Calculated properties

| Compound | Symmetry | Method | Mass density [g/cm³] | Energy above the lowest-energy combination of other phases [meV atom⁻¹] | E_coh [eV per atom] | Density of states at the Fermi energy [per eV per atom] |
|---|---|---|---|---|---|---|
| W2ReSi6 | C222 | r²SCAN | 10.04 | 172 | 5.88 | 0.51 |